Calculated properties

reaction Ti(CH3)(NH2)Cp2* → Ti(NH2)Cp2* + CH3* on N/Ti-terminated TiN(100) / harmonic transition-state theory on optB88-vdW//rev-vdW-DF2 (remark: the same calculation in rev-vdW-DF2 missed its lab check on barriers; only an estimate, as no saddle converged) / log10 of the forward rate constant in s⁻¹ (200 °C) 8.9 / log10 of the forward rate constant in s⁻¹ (300 °C) 9.6 / log10 of the forward rate constant in s⁻¹ (400 °C) 10.1 / log10 of the backward rate constant in s⁻¹ (300 °C, per site at unit coverages) 3.0
Zn(N(CH3)2)(C2H5)(ads) → Zn(C2H5)(ads) + N(CH3)2(ads) on W(110) / harmonic transition-state theory on rev-vdW-DF2 (remark: this method missed its lab check on barriers; no saddle, as the path falls straight to the products) / log10 of the forward rate constant in s⁻¹ (200 °C) 12.5 / log10 of the forward rate constant in s⁻¹ (300 °C) 12.5 / log10 of the forward rate constant in s⁻¹ (400 °C) 12.6 / log10 of the backward rate constant in s⁻¹ (300 °C, per site at unit coverages) 7.5
reaction SiH3N(CH3)2* → N(CH3)2* + SiH3* on Si-terminated IrSi(011) (axes b < a < c) precovered with 7.6 Cl per nm², 1.57 nm² of surface per periodic cell / harmonic transition-state theory on optB88-vdW//rev-vdW-DF2 (remark: the same calculation in rev-vdW-DF2 missed its lab check on clean surfaces' barriers; it may split as it lands; the layer rearranges into a higher form than its reference, and a lower one may exist; may be too fast, as any rise to the separated fragments isn't counted) / log10 of the forward rate constant in s⁻¹ (200 °C) -12.4 / log10 of the forward rate constant in s⁻¹ (300 °C) -8.5 / log10 of the forward rate constant in s⁻¹ (400 °C) -5.8
SiCl4(ad) → SiCl3(ad) + Cl(ad) on Co/Si-terminated CoSi(100) precovered with CO at 3.4 × 10¹⁴ cm⁻², 1.17 nm² of surface per periodic cell / harmonic transition-state theory on RPBE//rev-vdW-DF2 (remark: DFT didn't follow the whole path; may be too fast, as any rise to the separated fragments isn't counted; the reactant is unbound in this method, so this means little) / log10 of the forward rate constant in s⁻¹ (200 °C) 5.1 / log10 of the forward rate constant in s⁻¹ (300 °C) 6.4 / log10 of the forward rate constant in s⁻¹ (400 °C) 7.3
SiHCl3* → SiHCl2* + Cl* on O-precovered, Si-terminated tetragonal WSi2(112) (12.9 O/nm²), 1.24 nm² of surface per periodic cell / harmonic transition-state theory on RPBE//rev-vdW-DF2 (remark: the surface itself rearranges; may include a further rebuilding of the surface; the barrier may be too low, as DFT didn't follow the whole path; the reactant is unbound in this method, so this means little) / log10 of the forward rate constant in s⁻¹ (200 °C) -5.0 / log10 of the forward rate constant in s⁻¹ (300 °C) -2.0 / log10 of the forward rate constant in s⁻¹ (400 °C) 0.1
(CH3)3CNH2* → CH3C(CH2)(CH3)NH2* + H* on Ir(111) precovered with 6.8 Cl/nm², 1.03 nm² of surface per periodic cell / harmonic transition-state theory on optB88-vdW//rev-vdW-DF2 (remark: the same calculation in rev-vdW-DF2 missed its lab check on clean surfaces' barriers; may be too fast, as any rise to the separated fragments isn't counted) / log10 of the forward rate constant in s⁻¹ (200 °C) 5.8 / log10 of the forward rate constant in s⁻¹ (300 °C) 7.0 / log10 of the forward rate constant in s⁻¹ (400 °C) 7.8
N(CH3)2(ads) → CH3NCH2(ads) + H(ads) on TaSi2(10-12) (Si termination, Si precoverage 11.8 nm⁻²), 1.53 nm² of surface per periodic cell / harmonic transition-state theory on RPBE//rev-vdW-DF2 / log10 of the forward rate constant in s⁻¹ (200 °C) -3.2 / log10 of the forward rate constant in s⁻¹ (300 °C) -0.5 / log10 of the forward rate constant in s⁻¹ (400 °C) 1.5 / log10 of the backward rate constant in s⁻¹ (300 °C, per site at unit coverages) -1.3
surface step AlH(CH3)2* → AlH(CH3)* + CH3* on aluminum/copper-terminated η2-CuAl(001), cell axes b < c < a / harmonic transition-state theory on RPBE//rev-vdW-DF2 (remark: no saddle was found on the path) / log10 of the forward rate constant in s⁻¹ (200 °C) 13.0 / log10 of the forward rate constant in s⁻¹ (300 °C) 13.1 / log10 of the forward rate constant in s⁻¹ (400 °C) 13.1 / log10 of the backward rate constant in s⁻¹ (300 °C, per site at unit coverages) 8.2 / log10 of the reaction probability per collision from the gas (300 °C) 0.0
the reaction H2* + O* → OH* + H* on Si-terminated Mo3Si(110) precovered with 14.8 Si per nm², 1.35 nm² cell / harmonic transition-state theory on RPBE//rev-vdW-DF2 (remark: the surface itself rearranges; the layer has a lower arrangement that the search missed; the barrier may be too high, as the path starts above the reactants' lowest state; a lower path, on which other bonds change too, may exist) / log10 of the forward rate constant in s⁻¹ (200 °C, per site at unit coverages) -12.5 / log10 of the forward rate constant in s⁻¹ (300 °C, per site at unit coverages) -8.8 / log10 of the forward rate constant in s⁻¹ (400 °C, per site at unit coverages) -6.2 / log10 of the backward rate constant in s⁻¹ (300 °C, per site at unit coverages) -3.4
reaction Zr(cyclo[C(CH2)CHCHCHCH])(MeCp)* → Zr(MeCp)* + cyclo[C(CH2)CHCHCHCH]* on Al-terminated D023-ZrAl3(110) / harmonic transition-state theory on RPBE//rev-vdW-DF2 (remark: only an estimate, as no saddle converged) / log10 of the forward rate constant in s⁻¹ (200 °C) 7.9 / log10 of the forward rate constant in s⁻¹ (300 °C) 8.9 / log10 of the forward rate constant in s⁻¹ (400 °C) 9.6 / log10 of the backward rate constant in s⁻¹ (300 °C, per site at unit coverages) -0.7
reaction Rh(hfac)(CO)2* → Rh(CO)2* + hfac* on Rh(111) precovered with 7.6 H per nm², 1.57 nm² cell, hfac: hexafluoroacetylacetonate / harmonic transition-state theory on RPBE//rev-vdW-DF2 (remark: the barrier may be too high, as the path starts above the reactants' lowest state; may be too fast, as any rise to the separated fragments isn't counted) / log10 of the forward rate constant in s⁻¹ (200 °C) 6.9 / log10 of the forward rate constant in s⁻¹ (300 °C) 8.1 / log10 of the forward rate constant in s⁻¹ (400 °C) 9.0 / log10 of the reaction probability per collision from the gas (300 °C, if the layer doesn't block it) -11.7
reaction Cu(C2H5)* → Cu* + C2H5* on Al/Cu-terminated θ-CuAl2(101) / harmonic transition-state theory on optB88-vdW//rev-vdW-DF2 (remark: the same calculation in rev-vdW-DF2 missed its lab check on barriers) / log10 of the forward rate constant in s⁻¹ (200 °C) 12.7 / log10 of the forward rate constant in s⁻¹ (300 °C) 12.6 / log10 of the forward rate constant in s⁻¹ (400 °C) 12.6 / log10 of the backward rate constant in s⁻¹ (300 °C, per site at unit coverages) 10.0
RuCl2(CO)2(ads) → RuCl(CO)2(ads) + Cl(ads) on RuAl(110) with mixed Al/Ru termination / harmonic transition-state theory on r2SCAN+rVV10//rev-vdW-DF2 (remark: the same calculation in rev-vdW-DF2 missed its lab check on barriers; the slab's lower magnetic state isn't used) / log10 of the forward rate constant in s⁻¹ (200 °C) 8.8 / log10 of the forward rate constant in s⁻¹ (300 °C) 9.5 / log10 of the forward rate constant in s⁻¹ (400 °C) 10.0 / log10 of the backward rate constant in s⁻¹ (300 °C, per site at unit coverages) 9.0
reaction cyclo[CCCCHCHCH]* → CCHCHCHCC* on Si/Ti-terminated C54-TiSi2(131) (axes a < b < c) / harmonic transition-state theory on optB88-vdW//rev-vdW-DF2 (remark: the same calculation in rev-vdW-DF2 missed its lab check on barriers) / log10 of the forward rate constant in s⁻¹ (200 °C) 0.1 / log10 of the forward rate constant in s⁻¹ (300 °C) 2.3 / log10 of the forward rate constant in s⁻¹ (400 °C) 3.9 / log10 of the backward rate constant in s⁻¹ (300 °C) 1.7
reaction HfCp2(NH)* + H* → HfCp(NH)* + CpH* on Hf/N-terminated HfN(100) / harmonic transition-state theory on optB88-vdW//rev-vdW-DF2 (remark: the same calculation in rev-vdW-DF2 missed its lab check on barriers; an adsorbate's ring lies on the surface, and has nearly left its metal; the saddle is only one stage's, and another may be higher; the barrier may be far too high, as the path may not begin at the reactant's lowest pose; DFT didn't follow the whole path) / log10 of the forward rate constant in s⁻¹ (200 °C, per site at unit coverages) -8.4 / log10 of the forward rate constant in s⁻¹ (300 °C, per site at unit coverages) -4.7 / log10 of the forward rate constant in s⁻¹ (400 °C, per site at unit coverages) -2.1
MoCl5* → MoCl4* + Cl* on Mo(110) precovered with 14.3 Al/nm², 1.12 nm² of surface per periodic cell / harmonic transition-state theory on rev-vdW-DF2 (remark: this method missed its lab check on clean surfaces' barriers; it may split as it lands; may be too fast, as any rise to the separated fragments isn't counted) / log10 of the forward rate constant in s⁻¹ (200 °C) 12.1 / log10 of the forward rate constant in s⁻¹ (300 °C) 12.2 / log10 of the forward rate constant in s⁻¹ (400 °C) 12.3
surface decomposition of AlH(CH3)2Cl* to Al(CH3)2Cl* + H* on the Al termination of Al3Ta(110) / harmonic transition-state theory on r2SCAN+rVV10//rev-vdW-DF2 (remark: the same calculation in rev-vdW-DF2 missed its lab check on barriers) / log10 of the forward rate constant in s⁻¹ (200 °C) 9.3 / log10 of the forward rate constant in s⁻¹ (300 °C) 9.7 / log10 of the forward rate constant in s⁻¹ (400 °C) 10.0 / log10 of the backward rate constant in s⁻¹ (300 °C, per site at unit coverages) 9.7
Si* + MoCl4* → SiCl* + MoCl3* on Si-terminated Mo5Si3(110) / harmonic transition-state theory on rev-vdW-DF2 (remark: this method missed its lab check on barriers; a bond is so stretched that an adsorbate may be little more than its pieces; the barrier may be far too high, as the path may not begin at the reactant's lowest pose; the path may not begin at the reactant's pose) / log10 of the forward rate constant in s⁻¹ (200 °C, per site at unit coverages) 5.0 / log10 of the forward rate constant in s⁻¹ (300 °C, per site at unit coverages) 6.5 / log10 of the forward rate constant in s⁻¹ (400 °C, per site at unit coverages) 7.5
the reaction SiCl3F* → SiCl2F* + Cl* on Si-terminated ZrSi2(021) (axes c < a < b) / harmonic transition-state theory on r2SCAN+rVV10//rev-vdW-DF2 (remark: the same calculation in rev-vdW-DF2 missed its lab check on barriers; DFT didn't follow the whole path) / log10 of the forward rate constant in s⁻¹ (200 °C) 9.2 / log10 of the forward rate constant in s⁻¹ (300 °C) 9.7 / log10 of the forward rate constant in s⁻¹ (400 °C) 10.1 / log10 of the backward rate constant in s⁻¹ (300 °C, per site at unit coverages) -4.6 / log10 of the reaction probability per collision from the gas (300 °C) -3.6
cyclo[C(CH2CH3)CH2CH2CH2CH]* -> cyclo[C(CH2CH3)CH2CH2CHCH]* + H* on Al-terminated NiAl(100) / harmonic transition-state theory on RPBE//rev-vdW-DF2 / log10 of the forward rate constant in s⁻¹ (200 °C) 4.6 / log10 of the forward rate constant in s⁻¹ (300 °C) 6.1 / log10 of the forward rate constant in s⁻¹ (400 °C) 7.2 / log10 of the backward rate constant in s⁻¹ (300 °C, per site at unit coverages) 3.8 / log10 of the reaction probability per collision from the gas (300 °C) -8.4
the reaction CH3OH* → CH3O* + H* on Ru(0001) precovered with 1.3 dmbd per nm², 1.59 nm² cell, dmbd: 2,3-dimethylbutadiene / harmonic transition-state theory on optB88-vdW//rev-vdW-DF2 (remark: the same calculation in rev-vdW-DF2 missed its lab check on clean surfaces' barriers) / log10 of the forward rate constant in s⁻¹ (200 °C) 8.5 / log10 of the forward rate constant in s⁻¹ (300 °C) 9.2 / log10 of the forward rate constant in s⁻¹ (400 °C) 9.8 / log10 of the backward rate constant in s⁻¹ (300 °C, per site at unit coverages) 4.5
reaction Al(C2H5)3* → Al(C2H5)2* + C2H5* on Al/Sc-terminated Al3Sc(111) precovered with 2.5 (MeCp) per nm², 2.03 nm² of surface per periodic cell / harmonic transition-state theory on RPBE//rev-vdW-DF2 (remark: the surface itself rearranges; the layer rearranges into a higher form than its reference, and a lower one may exist; may include a further rebuilding of the surface; may be too fast, as any rise to the separated fragments isn't counted; the reactant is unbound in this method, so this means little) / log10 of the forward rate constant in s⁻¹ (200 °C) -12.3 / log10 of the forward rate constant in s⁻¹ (300 °C) -8.3 / log10 of the forward rate constant in s⁻¹ (400 °C) -5.5
reaction Ni(iPr-dad)2* → Ni(iPr-dad)* + iPr-dad* on Ni/Si-terminated NiSi(111) precovered with 0.6 iPr-dad per nm², 1.54 nm² cell, iPr-dad: 1,4-diisopropyl-1,4-diazabutadiene / harmonic transition-state theory on r2SCAN+rVV10//rev-vdW-DF2 (remark: the same calculation in rev-vdW-DF2 missed its lab check on clean surfaces' barriers; the layer rearranges into a higher form than its reference, and a lower one may exist; DFT didn't follow the whole path; may be too fast, as any rise to the separated fragments isn't counted) / log10 of the forward rate constant in s⁻¹ (200 °C) 5.3 / log10 of the forward rate constant in s⁻¹ (300 °C) 6.7 / log10 of the forward rate constant in s⁻¹ (400 °C) 7.7
elementary step SiIOC(CH3)(CHC(CH3)(O))(ads) → SiOC(CH3)(CHC(CH3)(O))(ads) + I(ads) on ScSi(010) with Sc/Si termination, indexed with axes c < a < b / harmonic transition-state theory on r2SCAN+rVV10//rev-vdW-DF2 (remark: the same calculation in rev-vdW-DF2 missed its lab check on barriers) / log10 of the forward rate constant in s⁻¹ (200 °C) 11.5 / log10 of the forward rate constant in s⁻¹ (300 °C) 11.7 / log10 of the forward rate constant in s⁻¹ (400 °C) 11.8 / log10 of the backward rate constant in s⁻¹ (300 °C, per site at unit coverages) 2.7